Computed values

With r2SCAN, we obtain for Ba$_2$Sb$_2$O$_7$(001) surface in Imma (top layer O, then 2 O and, on the other side, top layer 4 O, then Ba$_2$Sb$_2$) a mean surface energy of 1.30 J/m² and a mean tensile surface stress averaged over directions of -1.3 N/m. Calculations on HoAgSn(0001) surface in P6$_3$mc (top layer Ag, then Sn and, on the other side, top layer Ho, then Sn) with r2SCAN yield a mean surface energy of 1.40 J/m² and a mean tensile surface stress averaged over directions of 0.2 N/m. With r2SCAN, we obtain for YMgAg(0001) surface in P$\bar{6}$2m (top layer Mg$_3$Ag$_2$, then Y$_3$Ag and, on the other side, top layer Y$_3$Ag, then Mg$_3$Ag$_2$) a mean surface energy of 1.07 J/m² and a mean tensile surface stress averaged over directions of 0.9 N/m. With r2SCAN, we obtain for CaMg$_4$Sn$_2$(110) surface in P4$_2$/mnm (top layer half a plane of Mg, then Sn and, on the other side, top layer half a plane of Mg, then Ca$_2$Sn$_2$) a mean surface energy of 0.74 J/m² and a mean tensile surface stress averaged over directions of 0.4 N/m. Calculations on L10 NiCu(001) surface (top layer Cu, then Ni and, on the other side, top layer Ni, then Cu) with r2SCAN yield a mean surface energy of 2.07 J/m² and a mean tensile surface stress averaged over directions of 2.2 N/m. Calculations on Sr$_4$RuO$_6$(10$\bar{1}$1) surface in R$\bar{3}$c (top layer Sr, then O and, on the other side, top layer O, then 2 Sr) with r2SCAN yield a mean surface energy of 1.14 J/m² and a mean tensile surface stress averaged over directions of 0.6 N/m. With r2SCAN, we obtain for infinite-layer LaNiO$_2$(100) surface (top layer LaO, then NiO and, on the other side, top layer NiO, then LaO) a mean surface energy of 1.50 J/m² and a mean tensile surface stress averaged over directions of 2.3 N/m. With r2SCAN, we obtain for antiperovskite Mn$_3$SnN(110) surface (top layer 2 Mn, then MnSnN and, on the other side, top layer MnSnN, then 2 Mn) a mean surface energy of 1.27 J/m² and a mean tensile surface stress averaged over directions of 1.3 N/m. Calculations on Y$_3$FeGa$_3$Ge$_2$(11$\bar{2}$0) surface in P$\bar{6}$2m (top layer Ga, then 2 Y and, on the other side, top layer 2 Ga, then FeGe$_2$) with r2SCAN yield a mean surface energy of 1.17 J/m² and a mean tensile surface stress averaged over directions of 0.5 N/m. With r2SCAN, we obtain for the (001) surface of Y4Ni3Cu in Pmm2 (ending in Y over Ni, Ni, Y and Y and, on the other side, ending in Y over Ni) a mean surface energy of 0.99 J/m² and a mean tensile surface stress averaged over directions of 1.5 N/m. Calculations on Zr$_2$RuAl$_3$(10$\bar{1}$1) surface in P6$_3$/mmc (top layer Ru, then 2 Al and, on the other side, top layer 2 Al, then Zr) with r2SCAN yield a mean surface energy of 2.06 J/m² and a mean tensile surface stress averaged over directions of 2.5 N/m. Calculations on the (10-12) surface of Sr2PtCuP2 in P-6m2 (ending in PtP over 2 Sr and, on the other side, ending in CuP over 2 Sr) with r2SCAN yield a mean surface energy of 0.86 J/m² and a mean tensile surface stress averaged over directions of 0.3 N/m.